DFT results

Calculations on the (112̄0) face of MgHg₂ZnTe₄ (space group R3m) (thickness t = 9.0 Å) with DFT-r2SCAN yield an ionization potential (IP) of 5.41 eV. Calculations on TaMoSe₄ (space group Cm) with rev-vdW-DF2 (remark: doubtful: it includes the strain energy of another functional's geometry) yield a formation energy of -0.74 eV per atom. With r²SCAN+rVV10, we obtain for V substituting for Cr in SrCrO4 (space group I41/a) (12.5% V) a total magnetic moment per cell of 1 μB and a largest single-site spin moment (m_max) of 0.207 μB. Calculations on Pt4S6SeTe (space group P3m1) with BEEF-vdW yield a N(E) within ~0.4 eV of E_F of 0.213 states/eV per atom. Calculations on the (100) surface of UBi2 (space group P4/nmm) (4.4 Å film) with DFT-PBEsol (remark: not the ground state) yield a total magnetic moment per atom of 0.67 μ_B/atom. With DFT-PBEsol, we obtain for Te replacing Cl (site 1 of 2) in Cs₄AuHCl₂ (space group P2/m) (site fraction 1/8) a total magnetic moment per cell of 1 μB and a largest single-site spin moment (m_max) of 0.520 μB. Calculations on the (001) face of Ta₅Mo₂ (space group C2/m) (thickness t = 14.3 Å) with EAM (force field) yield a surface formation energy of 2.55 J m⁻². With DFT-r2SCAN, we obtain for the (110) face of Sc₂RuIr (space group Fm3̄m) (thickness t = 6.7 Å) a surface formation energy of 2.26 J m⁻². With DFT-PBEsol, we obtain for a (111) thin film of YbIn₃ (approx. thickness 8 Å, Sn instead of the outermost In) a WF of 3.96 eV. With DFT-PBEsol, we obtain for the (10-10) surface of Ti3In3Al2 (space group P-62m) (6.4 Å film) a N(E) within ~0.2 eV of E_F of 0.937 states/eV per atom. Calculations on Cu2Sb2O2SSe (space group P4mm) with TASK yield a theoretical bandgap of 0.70 eV. With DFT-r2SCAN, we obtain for Tl₂Fe₃S₄ (space group Ibam) a N(E) within ~0.4 eV of E_F of 0.704 states/eV per atom. With PBEsol+D3(BJ), we obtain for a 2D form of 1T-SnS₂ (1-layer) a m_h* (harmonic average over directions) of 0.450 m_0. Calculations on Pb substituting for Fe in FeF3 (space group I41/amd) (1 in 8) with DFT-r2SCAN (remark: doubtful: two programs disagree under PBEsol) yield a substitutional energy of 2.20 eV. With DFT-PBEsol, we obtain for Ta replacing Zr in Hf₃Zr₂CN₄ (space group I4/mmm) (site fraction 1/10) (remark: doubtful) a N(E) within ~0.4 eV of E_F of 0.266 states/eV per atom. Calculations on thenardite-type Cd₂SiO₄ with DFT-r2SCAN yield a theoretical E_g (direct) of 2.292 eV. With DFT-PBEsol, we obtain for MgSc₅Ni₄ (space group P4/mmm) a bulk modulus K of 87 GPa. Calculations on a neutral Ge interstitial in GeSb4S7 (space group P-3m1) (36-atom cell, from the pure elements) with PET-OMat-S (machine-learned potential) (remark: doubtful: it includes the strain energy of another functional's geometry) yield a defect formation enthalpy ΔH_f of 1.41 eV. With WC, we obtain for Sc2Te3 (space group P21/m) a theoretical E_g (direct) of 0.359 eV. With DFT-HSE06, we obtain for Sc₆Ru₅Sn (space group Immm) a theoretical bandgap of 0.00 eV. Calculations on a neutral Sr-on-Sn antisite in Sr6Sn2O (space group P21/c) (36-atom cell, from the pure elements) with DFT-PBEsol (remark: doubtful) yield a defect formation enthalpy ΔH_f of 4.02 eV. Calculations on the (101̄0) face of MgVN₂ (space group R3̄m) (thickness t = 5.8 Å) with HISS yield a largest single-site spin moment (m_max) of 1.593 μB. Calculations on VW3Cr4 (space group P4/mmm) with DFT-r2SCAN yield a N(E) within ~0.2 eV of E_F of 0.566 states/eV per atom. Calculations on P replacing Te in Nb₅Te₄ (space group I4/m) (site fraction 1/12) with r²SCAN-L (remark: doubtful: it includes the strain energy of another functional's geometry) yield a substitutional energy of -0.90 eV. Calculations on the (001) face of powellite (CaMoO₄) (thickness t = 5.7 Å) with DFT-r2SCAN yield an average nearest-neighbour interatomic distance of 1.864 Å, a slab thickness between the outermost nuclei of 4.675 Å and a shortest interatomic distance of 1.749 Å. Calculations on Ta₄W₃ (space group Fmmm) with DFT-PBEsol (remark: doubtful: it relaxed to a cell whose proportions differ from the given one's by over 8%) yield a cell volume per atom of 16.7 Å^3/atom. With DFT-PBEsol, we obtain for the (110) face of BaZn (space group Pm3̄m) (thickness t = 22.6 Å) a theoretical bandgap of 0.00 eV. With DFT-r2SCAN, we obtain for Cs₂CaI₃Cl (space group Immm) (remark: doubtful: the cell and its end members may not have kept one structure) an alloy formation enthalpy from the I4/mmm parent compounds Cs₂CaI₄ and Cs₂CaCl₄ of -16.54 meV per atom. Calculations on Ba₃Fe₂O₈ (space group R3̄m) with DFT-r2SCAN yield a cell volume per atom of 15.6 Å^3/atom. Calculations on the (101̄0) face of Mg₃Ir₂PdIn₃ (space group P6̄2m) (thickness t = 19.9 Å) with PET-OMat-S (machine-learned potential) yield a surface formation energy of 1.09 J m⁻². Calculations on Lu substituting for Ba in Ba2LaRuO6 (space group P-1) (1 in 6) with GAM (remark: not the ground state) yield a theoretical max. energy gap near E_F of 1.014 eV and a theoretical energy gap between occupied and unoccupied states of 0.000 eV. Calculations on Sm2BiO2 (space group I4/mmm) with DFT-r2SCAN yield a total magnetic moment per atom of 2.04 μ_B/atom.